{"formula": "amorphous SiO2 with 4.1 OH per nm²", "case": "etch step (*O)3SiF + COF2(g) → (*O)2SiF2 + *OCOF (COF2 breaking the Si-O back bond), at the Si that starts bonded to F at 1.58, O at 1.60, O at 1.61 and O at 1.63 Å, whose 1.63 Å bond breaks, 1.45 nm² cell", "xc": "r²SCAN+rVV10", "remark": "one patch of a glass that a learned potential made; one site of one small amorphous model; the reference surface relaxed to a lower form; the surface is metastable, as it has a lower form", "E_HOMO − E_vac of the slab before reaction [eV]": -8.31, "lowest unoccupied level of the slab relative to the vacuum level before reaction [eV]": -2.10, "Δμ_z per cell (TS − initial surface, z pointing out of the surface) [e Å]": 0.19}